First-principles data

| Formula | Space group | Case | Method | Remark | E_surf [J/m^2] |
|---|---|---|---|---|---|
| Ir9HgSn8Bi2 | R-3m | (0001) surface | r²SCAN | - | 0.3 |
| Ti3Si | P63/mmc | (20-21) surface | r²SCAN | - | 2.0 |
| Li2PrNdTe4 | P2/m | (101) surface | r²SCAN | may be polar | 0.4 |
| Mg8Zn8Sn8Ge8AsN31 | P1 | (100) surface | r²SCAN | may be polar | 1.5 |
| LiBa2Sr2BiTe3 | P63/mmc | (10-16) surface | r2SCAN+rVV10 | - | 0.7 |
| Ru2PtGa4 | Amm2 | (010) surface | r²SCAN | - | 1.1 |
| Zn4Ti3Ge3O16 | P-1 | (010) surface | r²SCAN | perhaps lowered by a distortion | 1.2 |
| Sc3Ni7B2 | P63/mmc | (20-21) surface, without spin polarization | r²SCAN | - | 2.3 |
| LiCuAl2O4 | P-3m1 | (01-11) surface | r²SCAN | - | 1.4 |
| Ca7Bi2TeI6 | P-31m | (2-1-12) surface | r²SCAN | - | 0.3 |
| Li3CdAsSe | R-3m | (0001) surface | r2SCAN+rVV10 | - | 0.4 |
| Mn6B5C | Amm2 | (311) surface | r²SCAN | - | 2.2 |
| HfFeAs | Pnma | (210) surface | r²SCAN | - | 1.3 |
| TiV2C2 | R-3m | (01-18) surface | LDA | - | 2.7 |
| NbZn2Al | P4/mmm | (111) surface | r²SCAN | - | 1.9 |
| Ag4Mg14InSbTe20 | I-4 | (100) surface | r2SCAN+rVV10 | - | 0.5 |